| Crystal | Space group | Functional | Surface formation energy [J/m²] |
|---|---|---|---|
| trigonal Hf3Mo4S14(0001) slab | No. 149 | r²SCAN+rVV10 | 0.14 |
| rocksalt lanthanum monoxide(211) slab | - | r²SCAN | 1.14 |